{"compound": "V0.5Fe0.5", "space_group": "Im-3m", "system": "random alloy", "method": "DFT-r2SCAN", "mean sizes of spin moments in atomic spheres (Fe) [μB]": 2.39, "mean sizes of spin moments in atomic spheres (V) [μB]": 0.75}
{"compound": "VInO3", "space_group": "No. 15", "system": "chemically disordered alloy", "method": "r²SCAN+U", "mean sizes of spin moments in atomic spheres (V) [μB]": 1.52}